Calculated properties

PBEsol + Landauer transport gives Sn at the (10-11)[1-210] symmetric tilt grain boundary in hcp Ru (substituting for Ru, 1.52 solute atoms per nm²) (remark: the same calculation in r2SCAN missed its lab check on pure metals' clean boundaries; may not be converged) a specific resistance added to the clean boundary's of 0.219 fΩ m², a specific resistance of 0.503 fΩ m², a mean electron reflection probability of 44.8 % and a Landauer conductance per area of 0.8920 ×10¹⁵ S/m².
r2SCAN+rVV10 gives one H2 molecule in organosilicate glass (SiCOH) with two methyl groups to three Si (modelled as Si27C18O45H54) (at one cell's bottleneck, in a ring of 13 Si and 13 O atoms, centred 1.39 Å from the nearest atom of the undisturbed glass, closest contact H to H 2.20 Å) (remark: not checked against measurements; the glass is a bond-switching model) a barrier to permeation (highest point of the easiest path through the glass, relative to the free gas) of 0.16 eV, a barrier to diffusion (highest point of the easiest path through the glass, relative to the lowest site) of 0.30 eV and a zero-point correction to the barrier to permeation of 0.06 eV.
r2SCAN+rVV10 gives hydroxylated α-Al2O3(0001) (15.3 bridging OH per nm²) with adsorbed Al2Cl6 (molecular adsorption, coverage 0.73 nm⁻²) (remark: partly dissociated, with a bond stretched by over 18%) a deformation energy of the surface of 1.82 eV, a deformation energy of the adsorbate of 4.21 eV, an interaction energy of the deformed adsorbate and surface of -9.28 eV and a nonlocal dispersion term of the adsorption energy of -0.64 eV.
r2SCAN ΔSCF on r2SCAN+rVV10 geometries predicts that a C atom (in C9H17N2O3Zr; bonded to H, 2 C and Zr; C-C 1.41 to 1.52 Å, C-Zr 2.50 Å; one of 2 alike) of the adsorbed product of the step O-Zr(C5H5)(NMe2)2* + O3 → O-Zr(NMe2)2(C5H5O3)* (earlier: ZrCp(NMe2)3 binds at O-H and loses NMe2 as HNMe2) on hydroxylated m-ZrO2(-111) slab with 4.5 bridge-bonded OH per nm² of surface (surface concentration Γ = 0.75 nm⁻²) (remark: not checked against measurements; the product may have lower forms) has a core-level C 1s binding-energy shift (relative to C bonded to H, 2 C and Zr in gaseous ZrCp(NMe2)3) of -1.37 eV, an initial-state part of the C 1s shift (relative to C bonded to H, 2 C and Zr in gaseous ZrCp(NMe2)3) of -0.25 eV and a final-state (screening) part of the C 1s shift (relative to C bonded to H, 2 C and Zr in gaseous ZrCp(NMe2)3) of -1.12 eV.
transition-state theory on rev-vdW-DF2//r2SCAN+rVV10 (no better than guessing on published processes) gives the initial uptake of bis(ethylcyclopentadienyl)ruthenium after the inhibitor (dimethylamino)trimethylsilane (100 Pa; a full layer wherever it stays) on clean Ru(0001) surface versus an a-TiO2 surface with 4.1 OH groups per nm² (precursor supplied at 10 Pa) (remark: this method missed its lab check on sticking probabilities; first steps on ideal surfaces, not a film's selectivity; one patch of a glass that a learned potential made; this approach missed its lab check on selectivity; uptake on Ru(0001) is rough; uptake on TiO2 is rough) a log10 of the uptake rate on Ru(0001) over that on TiO2 (150 °C) of 40.8, a log10 of the uptake rate on Ru(0001) over that on TiO2 (250 °C) of 32.9 and a log10 of the uptake rate on Ru(0001) over that on TiO2 (350 °C) of 27.5.
PBEsol predicts that polar orthorhombic (Pca21) Hf0.5Zr0.5O2 with Ge on 6.25% of the cation sites ((111) film at +1% biaxial strain, one quasi-random Hf15Zr15Ge2O64 cell, single domain, axis 1 the long one and 3 along the polarization as counted from fluorite) (remark: not checked against measurements) has a piezoelectric constant d33,f of a clamped film (along its normal) of -2.45 pm/V.
PBEsol predicts that polar o-Hf0.5Zr0.5O2 with 6.25% of the cations replaced by Ce ((001) film with εxx = εyy = -3% in the film plane, one quasirandom Hf15Zr15Ce2O64 supercell, monodomain, index 1 for the long axis, index 3 for the polarization direction relative to fluorite) (remark: not checked against measurements) has an elastic constant C11 of 452 GPa, an elastic constant C22 of 386 GPa, an elastic constant C33 of 418 GPa, an elastic constant C23 of 161 GPa, an elastic constant C13 of 154 GPa and an elastic constant C12 of 214 GPa.
r2SCAN+rVV10 predicts that the etch step *CuF + *F → CuF2(g) (the Cu is an adatom, and takes F from the terrace) on Cu(100) with 8.9×10¹⁴ F/cm² on its terrace (cell area 1.01 nm²) (remark: the saddle may be that of another motion) has a Bader charge of the reacting F atom at the transition state of -0.70 e.
harmonic transition-state theory on optB88-vdW//rev-vdW-DF2 predicts that AlH3Cl_ads → AlH3_ads + Cl_ads on aluminum-terminated Al3Ta(110) (remark: the same calculation in rev-vdW-DF2 missed its lab check on barriers) has a log10 of the forward rate constant in s⁻¹ (200 °C) of 11.9, a log10 of the forward rate constant in s⁻¹ (300 °C) of 12.2, a log10 of the forward rate constant in s⁻¹ (400 °C) of 12.3 and a log10 of the backward rate constant in s⁻¹ (300 °C, per site at unit coverages) of 11.2.
r2SCAN+rVV10 predicts that barium-doped HfO2 in the polar Pca2_1 phase, Ba on 3.12% of cation sites with compensating V_O on 1.56% of O sites ((001)-oriented film at -2% epitaxial strain, biaxial, one Hf31BaO63 special quasirandom structure, uniform switching in which polar layers become spacers and vice versa) has a volume per cation site (at the transition state) of 32.58 Å³ and a calculated band gap (at the transition state) of 4.6 eV.
LAK on r2SCAN geometries gives an H atom (neighbours Ga at 1.61 Å (which has 4 O); nearest O at 2.49 and 2.54 Å) at an O vacancy holding two H (charge +2; as one H on metal and a hydroxyl; the missing O was bonded to 3 Ga; nearest metals Ga at 1.6 Å, Ga at 2.1 Å, Ga at 2.7 Å, Ga at 2.9 Å and In at 3.4 Å) in melt-quenched amorphous InGaZnO4 (quench rate 3 K/ps) (remark: such values missed their lab check, which had only other elements; a learned potential made the glass; includes a lasting rearrangement of the glass) a quadrupole coupling C_Q of ²H of 0.059 MHz and a field-gradient asymmetry η of 0.25.
r2SCAN predicts that N-doped amorphous In-Ga-O (one N_O, In:Ga = 3:1) (charge +1, as N bonded to an O, with O bonded to Ga at 2.10 Å, In at 2.19 Å, and N bonded to Ga at 1.89 Å, Ga at 1.96 Å, In at 2.17 Å) (remark: a learned potential made the glass) has a O-N bond length of 1.462 Å, a highest harmonic wavenumber of the defect's atoms, with the host held of 916 cm-1, a Bader charge of that O of -0.83 e and a Bader charge of that N of -0.92 e.
ωB97M-V//ωB97X-D3(BJ) predicts that dissociative electron attachment to gas-phase InHF2 yielding H⁻ and InF2 (remark: not checked against measurements) has a thermochemical threshold energy at 0 K of 2.18 eV.
r2SCAN+rVV10 predicts that a Zr atom (in Cl3H2HfO3Zr; bonded to 2 O and 3 Cl) of the adsorbed product of the step Hf-O-H* + ZrCl4 → Hf-O-ZrCl3* + HCl (earlier: HfCl4 binds at O-H and loses Cl as HCl, then H2O replaces the grafted group's Cl with OH, releasing HCl (three times)) on α-cristobalite SiO2(101) with 4.9 single silanols per nm² (coverage 0.61 per nm²) (remark: the product may have lower forms) has a shortest bond length Zr-O of 1.95 Å, a longest bond length Zr-O of 2.23 Å, a shortest bond length Zr-Cl of 2.35 Å, a longest bond length Zr-Cl of 2.43 Å and a height above the adsorbate-free surface's top heavy atom of 2.6 Å.
HSE06 on r2SCAN geometries predicts that a Ga atom (neighbours O at 1.93, 1.96, 1.98 and 2.04 Å; nearest metal Ga at 2.81 Å; 1.82 Å from the defect) with the most spin in its sphere at an O vacancy (charge +1; the missing O was bonded to 1 In, 2 Ga and 1 Zn; nearest metals Ga at 1.8 Å, In at 2.3 Å, Zn at 2.7 Å, Ga at 2.8 Å and Zn at 3.2 Å) in amorphous 1:4:1 indium-gallium-zinc oxide (remark: not checked against measurements; a learned potential made the glass; this method's Ga and In couplings were 30 to 70% too small in two measured radicals; the isotropic part lacks core polarization; this form is never the stable one in HSE06) has an isotropic ⁶⁹Ga hyperfine coupling of 1832 MHz, a principal ⁶⁹Ga hyperfine value (smallest in size) of 1771 MHz, a principal ⁶⁹Ga hyperfine value (middle in size) of 1773 MHz and a principal ⁶⁹Ga hyperfine value (largest in size) of 1950 MHz.
PBEsol predicts that perovskite BaTiO3 with 7 Zr for Ti in 8 formula units (one quasi-random cell, stress-free, space group P1, pseudocubic axes a ≤ b ≤ c) (remark: the same calculation in r2SCAN+rVV10 missed its lab check; functionals disagree on whether it's polar; the cell is polar, so this may be a frozen ferroelectric's response) has a soft-mode frequency along a of 62 cm-1, a soft-mode frequency along b of 62 cm-1, a soft-mode frequency along c of 62 cm-1, a soft-mode share of the ionic permittivity along a of 0.63, a soft-mode share of the ionic permittivity along b of 0.14 and a soft-mode share of the ionic permittivity along c of 0.19.
r2SCAN+rVV10//rev-vdW-DF2 predicts that the dissociation of CNH2* into CNH* and H* on Si-terminated hexagonal MoSi2(10-11) (remark: not checked against measurements) has a reaction energy (each species adsorbed separately) of -0.45 eV.
RPBE//rev-vdW-DF2 gives Rh(C2H4)* → Rh* + C2H4* on the Rh(211) surface (remark: the saddle is mainly another motion than the bond's breaking) an activation barrier from the adsorbed reactant of 0.75 eV.
ωB97M-V//ωB97X-D3(BJ) predicts that the reaction Ag(PF3)(g) + e⁻ → Ag⁻(g) + PF3(g) (remark: not checked against measurements) has a thermochemical threshold energy at 0 K of -1.04 eV.
PBE0-D3(BJ)/SMD//B3LYP-D4 gives aqueous-phase scission of the zirconium–oxygen bond in Zr(OH)3-OZr(OH)3 (a molecular model for ZrO2) by the H2PO4⁻ ion (1 M etchant, 3 more waters treated explicitly, bond from the metal to the incoming group forms first) (remark: this method missed its lab check; includes the metal's uptake of water; the metal may hold too few waters; forms with a further bridge, which can be much lower, were left out) a Gibbs energy of the third intermediate relative to the separated reactants (with the bond whole and a new group other than water on the metal, 25 °C) of -103.8 kJ/mol, a Gibbs energy of the fourth transition state relative to the separated reactants (Zr-O breaks, 25 °C) of -59.9 kJ/mol and a Gibbs energy of the product complex relative to the separated reactants (25 °C) of -67.6 kJ/mol.
r2SCAN+rVV10 gives Sc-substituted Pbca Hf0.5Zr0.5O2 (antipolar orthorhombic), Sc/(all cations) = 6.25%, compensating O vacancy site fraction = 1.56% (in-plane cell vectors of the polar phase's (001) plane scaled by 0% biaxial strain, own orientation of lowest energy, one special quasi-random Hf15Zr15Sc2O63 cell) an effective coordination number of Sc of 6.3, a mean bond length of Sc of 2.139 Å, an effective coordination number of Hf of 6.8, a mean bond length of Hf of 2.130 Å, an effective coordination number of Zr of 6.7 and a mean bond length of Zr of 2.142 Å.
r2SCAN predicts that an O atom (bonded to 1 In and 3 Zn; 2.57 Å from the defect) at interstitial H (charge -1; as H on metal; nearest metals Zn at 1.7 Å, Zn at 1.7 Å, Zn at 2.5 Å, Zn at 2.7 Å and Zn at 2.8 Å) in a-In-Zn-O (cation ratio In:Zn = 1:3) (remark: not checked against measurements; a learned potential made the glass; usually not the lowest form at this charge; without the cell's charged background, about 0.2 eV higher per unit of positive charge; with the core hole its sign may differ) has an initial-state O 1s binding-energy shift (relative to its element's mean in the defect-free film) of -0.15 eV and an initial-state O 1s binding-energy shift (relative to the same atom without the defect) of -0.17 eV.
r2SCAN-D4//ωB97X-D3(BJ) gives the Cl⁻ + SnCl2(O2CH)⁺ ion-pair channel of gas-phase SnCl3(O2CH) under electron impact (remark: not checked against measurements) a thermochemical threshold energy at 0 K of 7.89 eV.
r2SCAN predicts that the Σ57 (445)[1-10] symmetric tilt grain boundary in CsCl-type NiAl has a shortest Al-Al distance of 2.68 Å, a shortest Al-Ni distance of 2.24 Å and a shortest Ni-Ni distance of 2.29 Å.
detailed balance with unit sticking on rev-vdW-DF2 gives SiCl3OC(CH3)(CHC(CH3)(O))* on Si-terminated CoSi2(111) (remark: this method missed its lab check on binding energies; a lower, chelated state may have been missed) a log10 of the desorption rate constant in s⁻¹ (200 °C) of 6.8, a log10 of the desorption rate constant in s⁻¹ (300 °C) of 9.1 and a log10 of the desorption rate constant in s⁻¹ (400 °C) of 10.6.
r2SCAN+rVV10//rev-vdW-DF2 predicts that the step BH3* + Br* → BH2* + HBr* on Mo(110) with a preadsorbed Br coverage of 6.2 nm⁻² (A = 1.12 nm²) (remark: the same calculation in rev-vdW-DF2 missed its lab check on clean surfaces' barriers; the barrier may be too high, as the path starts above the reactants' lowest state) has an activation barrier from the separately adsorbed reactants of 2.83 eV and a reverse activation barrier from the separately adsorbed products of 0.77 eV.
r2SCAN-D4//ωB97X-D3(BJ) predicts that the gas-phase dissociative electron attachment e⁻ + GaCl2(OSiMe3) → GaCl2⁻ + OSiMe3 (remark: not checked against measurements) has a thermochemical threshold energy at 0 K of 1.27 eV.
PBE0-D3(BJ) gives gaseous Al(C2H5)2Br a dipole moment of 2.19 D, a HOMO energy of -7.32 eV, a calculated HOMO-LUMO gap of 6.55 eV, a zero-point energy of 342.1 kJ/mol and a standard entropy at 298 K of 413 J/(mol K).
transition-state theory on HSE06-D3(BJ)//r2SCAN+rVV10 predicts that the reaction O-H* + RuO4 → O-RuO3(OH)* on OH/4H-SiC(0001) (one OH on every first-layer Si) (10 Pa gas pressure, 0.98 nm² cell) (remark: r2SCAN+rVV10 missed its lab check on sticking probabilities; a higher saddle may lie on the way; on the hexagonally stacked one of this polytype's two terraces; the path was followed in a higher electronic state) has a log10 of the reverse rate constant in s⁻¹ (250 °C) of 12.0.
LDA on PBEsol geometries gives randomly located tungsten vacancy defects (V_W) in W2N (I4_1/amd, no. 141) (5% of W sites, equivalent to 3.1 per 100 total lattice sites) a density of states at the Fermi level of 0.47 states/(eV atom).
ωB97M-V/SMD//B3LYP-D4 predicts that the aqueous cleavage of the Si-H bond of SiH3-H by OH⁻ (3 further explicit waters, etchant at 1 mol/L, associative path) (remark: this method missed its lab check) has a Gibbs energy of the product complex relative to the separated reactants (25 °C) of -68.7 kJ/mol.
a collision-limit estimate on ωB97M-V//PBE0-D3(BJ) gives the gas-phase reaction CF4 → CF3 + F (remark: not checked against measurements) a log10 of an upper bound on the high-pressure rate constant in s⁻¹ (200 °C) of -41.7, a log10 of an upper bound on the high-pressure rate constant in s⁻¹ (300 °C) of -31.2 and a log10 of an upper bound on the high-pressure rate constant in s⁻¹ (400 °C) of -23.8.